Simulation summary

- YCCl (space group C2/m): r2SCAN+rVV10 formation energy -1.54 eV/atom
- Li4Cd5As5 (space group R3m): DFT-r2SCAN formation energy -0.49 eV/atom
- ThAu2Al2 (space group I4/mmm): DFT-r2SCAN formation energy -0.75 eV/atom
- Na₃PoTe₂ (space group Cmcm): r2SCAN+rVV10 formation energy -0.77 eV/atom
- Li₇Ba₂Pd (space group R3m): DFT-PBEsol formation energy -0.08 eV/atom
- collapsed tetragonal CaFe₂As₂: DFT-PBEsol formation energy -0.59 eV/atom
- InS (space group R3m): DFT-r2SCAN formation energy -0.71 eV/atom [measured: InS (Pnnm): formation enthalpy = -138 kJ/mol, or -0.715 eV/atom]
- BaBiBr (space group I4/mmm): r2SCAN+rVV10 formation energy -1.71 eV/atom